Q: What does harmonic transition-state theory on r²SCAN+rVV10//rev-vdW-DF2 give for the reaction Ru(tmm)(CO)3* → Ru(CH2C(CH)CH2)(CO)3* + H* on Ru(0001) precovered with 3.1 tmm per nm² (1.59 nm² cell, tmm: trimethylenemethane) (remark: the same calculation in rev-vdW-DF2 missed its lab check on clean surfaces' barriers; may be too fast, as any rise to the separated fragments isn't counted)?
A: The log10 of the forward rate constant in s⁻¹ (200 °C) is 4.6, the log10 of the forward rate constant in s⁻¹ (300 °C) is 5.5, the log10 of the forward rate constant in s⁻¹ (400 °C) is 6.3 and the log10 of the reaction probability per collision from the gas (300 °C, if the layer doesn't block it) is -6.9.

Task: estimate the harmonic transition-state theory on r²SCAN+rVV10//rev-vdW-DF2 result for CHCCHCH(C)O* dissociation into CHCCH* and CCHO* on Mo(111) (remark: the same calculation in rev-vdW-DF2 missed its lab check on barriers).
Answer: log10 of the forward rate constant in s⁻¹ (200 °C) 7.7, log10 of the forward rate constant in s⁻¹ (300 °C) 8.7, log10 of the forward rate constant in s⁻¹ (400 °C) 9.4 and log10 of the backward rate constant in s⁻¹ (300 °C, per site at unit coverages) 0.5

Q: What does harmonic transition-state theory on RPBE//rev-vdW-DF2 give for cyclo[CH2CH2CH2CH2CH2CH2CH2CH]* → cyclo[CH2CH2CH2CH2CH2CH2CHCH]* + H* on Rh(111)?
A: The log10 of the forward rate constant in s⁻¹ (200 °C) is 13.0, the log10 of the forward rate constant in s⁻¹ (300 °C) is 13.1, the log10 of the forward rate constant in s⁻¹ (400 °C) is 13.1 and the log10 of the backward rate constant in s⁻¹ (300 °C, per site at unit coverages) is 5.2.